Simulation summary

CN* → C* + N* on the Al-terminated (100) surface of NiAl | optB88-vdW//rev-vdW-DF2 (remark: not checked against measurements) | reaction energy with each species adsorbed separately -1.15 eV
amorphous Si2N2O with 1.7 NH2, 3.4 OH and 3.4 NH per nm², etch step (*O)Si(OH)3 + H2O(g) + H2O(g) → *OH + H2O(g) + Si(OH)4(g) (H2O breaking the last Si-O back bond, with a second H2O as the proton's relay; once the site has reacted with 2 H2O), at the Si that starts bonded to O at 1.62, O at 1.63, O at 1.63 and O at 1.68 Å, whose 1.68 Å bond breaks, 1.18 nm² cell | RPBE//r2SCAN+rVV10 (remark: not checked against measurements; its edge-sharing tetrahedra may be unusually reactive; one patch of a glass that a learned potential made; one site of one small amorphous model; the surface is metastable, as it has a lower form) | overall reaction energy (isolated reactants to isolated products) -2.07 eV | energy of reaction from infinitely separated reactants to surface-bound products prior to desorption -1.97 eV | desorption energy E_des of both gas-phase products -0.10 eV
N-precovered Ir(111) (5.8 × 10¹⁴ N cm⁻²): H2* → 2 H*, 1.03 nm² cell | optB88-vdW//rev-vdW-DF2 (remark: not checked against measurements; a stray imaginary mode, so a lower structure may lie near) | reaction energy with each species adsorbed separately -0.74 eV
reaction Ti(N(CH3)2)3(Cp)* + H* → Ti(N(CH3)2)2(Cp)* + HN(CH3)2* on Si/Ti-terminated C54-TiSi2(131) (axes a < b < c) | optB88-vdW//rev-vdW-DF2 (remark: this method puts whole depositions too far uphill; an adsorbate's ring lies on the surface, and has nearly left its metal) | reaction energy with each species adsorbed separately -2.37 eV